Calculated properties

Formula; Space group; System; Theory; Remark; Result
niobium; Im-3m; freestanding (111) thin film (t = 1.82 nm), 19 atomic layers, 300 K, current along [10-1]; RPBE on rescaled r²SCAN geometries; "not checked against measurements; functionals differ widely on its moments"; "conductance per unit width in the ballistic limit (Fermi energy shifted by -0.2 eV) 20.3 G₀/nm; conductance per unit width in the ballistic limit (Fermi energy shifted by -0.1 eV) 16.9 G₀/nm; conductance per unit width in the ballistic limit (Fermi energy shifted by +0.1 eV) 14.0 G₀/nm; conductance per unit width in the ballistic limit (Fermi energy shifted by +0.2 eV) 13.3 G₀/nm"
Ni2Al3; P-3m1; freestanding (11-20) thin film (t = 1.4 nm), 7 atomic layers, 300 K, current along [0001]; RPBE on rescaled r²SCAN geometries; not checked against measurements; "ballistic conductance per unit width 10.2 G₀/nm; ballistic Landauer conductance per cross-sectional area G/A 0.556 ×10¹⁵ S/m²; area-normalized ballistic conductance relative to bulk 1.24; fraction of bulk conductivity at the same constant scattering time 0.977"
titanium aluminide; P4/mmm; freestanding (110) thin film (t = 2.95 nm), indices of the four-atom cell, 21 atomic layers, both faces Al-terminated, 300 K, current along [1-10]; r2SCAN; "not checked against measurements; magnetic here, unlike the bulk, perhaps spuriously; functionals differ widely on its moments"; "ballistic conductance per unit width 23.5 G₀/nm; ballistic Landauer conductance per cross-sectional area G/A 0.617 ×10¹⁵ S/m²; area-normalized ballistic conductance relative to bulk 0.733; fraction of bulk conductivity at the same constant scattering time 0.659; G↑/(G↑ + G↓) in the ballistic limit (↑ = majority spin) 51 %"
titanium disilicide; Fddd; freestanding (010) thin film (t = 1.24 nm), with a the shortest axis and c the longest, 18 atomic layers, both faces Si-terminated and cut 0.72 Å above the next Ti layer, with 4.9 Cl atoms/nm² adsorbed in an ordered layer on the top face, 300 K, current along [10-1]; RPBE on rescaled r²SCAN geometries; not checked against measurements; "ballistic conductance per unit width 5.63 G₀/nm; ballistic Landauer conductance per cross-sectional area G/A 0.350 ×10¹⁵ S/m²; area-normalized ballistic conductance relative to bulk 0.608; fraction of bulk conductivity at the same constant scattering time 0.393; ballistic conductance ratio G/G_clean (same crystallographic direction) 0.767"
rhenium; P63/mmc; freestanding (10-11) thin film (t = 1.9 nm), 18 atomic layers, both faces Re-terminated and cut 0.35 Å above the next layer, 300 K, current along [1-210]; PBEsol + non-self-consistent spin-orbit coupling on rescaled r²SCAN geometries; not checked against measurements; "ballistic conductance per unit width 20.0 G₀/nm; ballistic Landauer conductance per cross-sectional area G/A 0.819 ×10¹⁵ S/m²; area-normalized ballistic conductance relative to bulk 0.842; fraction of bulk conductivity at the same constant scattering time 0.602"
tantalum disilicide; P6222; freestanding (10-10) thin film (t = 0.37 nm), 5 atomic layers, both faces Si-terminated and cut 0.66 Å above the next Si layer, 300 K, current along [0001]; PBEsol + non-self-consistent spin-orbit coupling on rescaled r²SCAN geometries; not checked against measurements; "ballistic conductance per unit width 2.06 G₀/nm; ballistic Landauer conductance per cross-sectional area G/A 0.434 ×10¹⁵ S/m²; area-normalized ballistic conductance relative to bulk 1.29; fraction of bulk conductivity at the same constant scattering time 1.18"
hafnium nitride; Fm-3m; freestanding (100) thin film (t = 0.68 nm), 3 atomic layers, 300 K, current along [001]; r2SCAN; not checked against measurements; "ballistic conductance per unit width 7.39 G₀/nm; ballistic Landauer conductance per cross-sectional area G/A 0.847 ×10¹⁵ S/m²; area-normalized ballistic conductance relative to bulk 0.791; fraction of bulk conductivity at the same constant scattering time 0.671"
titanium; P63/mmc; freestanding (0001) thin film (t = 0.93 nm), 4 atomic layers, 300 K, current along [1-100]; PBEsol on rescaled r²SCAN geometries; "not checked against measurements; the relaxation wasn't fully converged; functionals differ widely on its moments"; "ballistic conductance per unit width 11.8 G₀/nm; ballistic Landauer conductance per cross-sectional area G/A 1.00 ×10¹⁵ S/m²; area-normalized ballistic conductance relative to bulk 1.59; fraction of bulk conductivity at the same constant scattering time 1.25; G↑/(G↑ + G↓) in the ballistic limit (↑ = majority spin) 42 %"